LDA gives monoclinic PtTi2HfS8 (C2/m) (remark: doubtful: it includes the strain energy of another functional's geometry) a formation energy per atom of -1.28 eV atom⁻¹.
MACE-MPA-0 (machine-learned potential) gives triclinic NbTaGa2Ba2O10 (P-1) a G_Hill of 42.86 GPa, a Hill-averaged Young's modulus of 114.1 GPa, a highest zone-center phonon frequency of the computed cell of 841.3 1/cm, a Voigt-Reuss-Hill Poisson ratio ν_VRH of 0.332, a longitudinal wave velocity of the polycrystalline aggregate of 5.395 km s⁻¹ and a polycrystalline transverse sound velocity of 2.708 km s⁻¹.
PBEsol gives trigonal RhSrKF6 (P312) (biaxially strained by +1% in the (11-20) plane) a minimum optical phonon frequency ω_min at the Γ point (imaginary modes negative) of -40.73 1/cm, an average ε_∞ of 2.409 and a static refractive index n(0) averaged over directions of 1.552.
DD-r²SCANH gives cubic ZrCaCl6 (Fm-3m) a calculated bandgap energy of 6.59 eV.
LDA gives orthorhombic Ge7C (Amm2) (biaxially strained by -1.6% in the (001) plane) a cell volume per atom of 18.7 Å^3/atom.
PET-MAD-S 1.6 (machine-learned potential) predicts that trigonal La2Cs2SSe3 (P3m1) has a cell volume per atom of 35.1 Å^3/atom.
r²SCAN+D4 predicts that HgNO2 (P21/c) has a cell volume per atom of 16.6 Å^3/atom.
PET-MAD-S 1.6 (machine-learned potential) gives orthorhombic AlZr4Sc (Cmmm) a cell volume per atom of 22.1 Å^3/atom.
PBEsol predicts that orthorhombic In5As2Sb3 (Imm2) has a formation energy per atom of -0.11 eV atom⁻¹.
N12 gives 2H-AlAuO2 a cell volume per atom of 11.0 Å^3/atom.
PBEsol gives monoclinic Cd5ZnMgTe7 (Cm) (P = 2 GPa) a minimum optical phonon frequency ω_min at the Γ point (imaginary modes negative) of 21.46 1/cm.
PET-MAD-S 1.6 (machine-learned potential) gives Mg2TeS (P-4m2) a mixing energy relative to MgTe and MgS in the F-43m structure of 49.24 meV per atom.
SG4 gives cubic InScYMg (F-43m) a cell volume per atom of 23.8 Å^3/atom.
WC predicts that rhombohedral SnZrFeLiO6 (R3) (remark: not the ground state; doubtful: it includes the strain energy of another functional's geometry) has a mixing energy relative to LiFeSn2O6 and LiFeZr2O6 in the R3 structure of 22.55 meV per atom.
PET-OMat-S (machine-learned potential) predicts that hexagonal Ni2Ge (P-62m) has a cell volume per atom of 12.0 Å^3/atom.
r2SCAN predicts that monoclinic W3MoO12 (Cm) (remark: doubtful: the cell and its end members may not have kept one structure) has a mixing energy relative to WO3 and MoO3 in the P-421m structure of 1.893 meV per atom.
vdW-DF3-opt2 predicts that MoSi2-type Ti2Pd (I4/mmm) (+1.5% biaxial strain in the (110) plane) has a N(E) within ~0.2 eV of E_F of 0.663 states/eV per atom, an average electron speed at the Fermi level of 3.960 10⁵ m/s, a strain energy of 5.178 meV per atom and an average in-plane stress (tensile positive) of 3.317 GPa.
rVV10 gives rhombohedral Ge2S3 (R-3) (+2% uniaxial strain parallel to [0001]) (remark: without LO-TO splitting) a top zone-centre optical mode of 275 1/cm.
HISS predicts that trigonal Mn3Cd3Se4Te2 (P3m1) (cell parameters taken from Mg3Mn3Se4Te2) has a total magnetic moment per atom of 1.25 μB per atom.
r2SCAN predicts that tetragonal CuCdGe2P4 (I-4) has a N(E) within ~0.2 eV of E_F of 0.475 states/eV per atom.
DD-RSH-CAM gives TiW2O8 (C2/m) a calculated min. direct gap of 4.842 eV.
BLYP gives orthorhombic ZnRh2Ca2 (Immm) a formation energy per atom of -0.72 eV atom⁻¹.
HSE03 predicts that cubic InCuAuZr (F-43m) has a bulk modulus K of 128 GPa.
PET-OMAD-S (machine-learned potential) predicts that tetragonal PdTa2Sb3 (P-4m2) has a bulk modulus K of 147 GPa.